DFT results

rhombohedral PtIr2RuLa6 (R3, No. 146)
functional: r2SCAN
absorption cross section per unit volume of a small sphere in water from 400 to 700 nm: 14 μm²/μm³
absorption cross section per unit volume of a small sphere in water from 700 to 1350 nm: 5.9 μm²/μm³

rhombohedral Ca6N2Se3 (R-3c, No. 167)
functional: r2SCAN
splitting of the top two valence bands: 0.44 eV

cubic InNiCoMn (F-43m, No. 216)
functional: r2SCAN
formation energy: -0.16 eV per atom

tetragonal MgAg2GeS4 (I-4, No. 82)
functional: r2SCAN
average Bader charge of Ag: 0.44 e
average Bader charge of Mg: 1.68 e
average Bader charge of Ge: 1.45 e
average Bader charge of S: -1.00 e

orthorhombic Mg3Li2H8 (Cmce, No. 64)
functional: r2SCAN
EFG V_zz (Li): 0.061 ×10²¹ V/m²
electric field gradient asymmetry η at the lithium nucleus: 0.24
absolute value of the nuclear quadrupole coupling constant of lithium: 0.059 MHz
highest-frequency Li NQR line: 0.030 MHz

monoclinic PuTl4Se4 (C2/m, No. 12)
functional: r2SCAN+rVV10
saturation magnetisation μ_0M_s: 0.17 T

tetragonal Zn3AgPt4Sr2 (P-4m2, No. 115)
functional: r2SCAN
(ρλ)_max (worst transport axis): 30.9 ×10⁻¹⁶ Ω m²

CsLiTiBr6 (P312)
functional: r2SCAN+rVV10
m_n* parallel to the (001) plane: 5.1 m_0
electron effective mass along the c axis: 40 m_0

hexagonal GaNiLa3S7 (P6_3, No. 173)
functional: r2SCAN
normalized first moment of the occupied Ga 4s projected density of states about the VBM: -7.63 eV
Ga 4p orbital occupancy per atom: 1.7
S 3p orbital occupancy per atom: 4.7
normalized first moment of the occupied S 3p projected density of states about the VBM: -2.12 eV

MnSn2I6 (P-31m)
functional: r2SCAN+U+rVV10
m_n* parallel to the (001) plane: 0.36 m_0
electron effective mass along the c axis: 1.6 m_0

orthorhombic SnPt2Ba2 (Immm, No. 71)
functional: r2SCAN
N(E_F) including spin-orbit coupling: 0.53 per eV per atom

tetragonal ScYOSe2 (P4/nmm, No. 129)
functional: r2SCAN
effective mass of electrons: 0.42 m_0

orthorhombic AuCaBaSi3 (Fmmm, No. 69)
functional: r2SCAN
color coordinate L*: 72
a* value: -3
CIELAB b* (+ yellow, − blue): 0.00
CIELAB chroma: 3

orthorhombic Mn2YSr3O8 (Amm2, No. 38)
functional: HSE06
max. abs. magnetic moment per Mn atom (within atomic spheres): 3.08 μB

C12H17NO2S4 (P-1)
functional: r2SCAN+rVV10
E_hull: 190 meV/atom
cohesive energy: 4.44 eV per atom
volumetric mass density: 1.58 g/cc

rhombohedral Gd2SrK7B15O30 (R32, No. 155)
functional: r2SCAN
effective mass of electrons: 0.65 m_0